DFT (r2SCAN) gives the (001) Ti₃VReCoO surface (space group I4₁md) an E_surf of 2.7 J/m^2.
r2SCAN+rVV10 gives the (110) Cs₂PbSe₂ surface (space group P2₁/c) an E_surf of 0.2 J/m^2.
DFT (r2SCAN) predicts that the (332) In₃GaO₆ surface (space group Ia-3) has an E_surf of 1.1 J/m^2.
DFT (r2SCAN) predicts that the (113) Ag₃Au₈ surface (space group C2/m) has an E_surf of 0.9 J/m^2.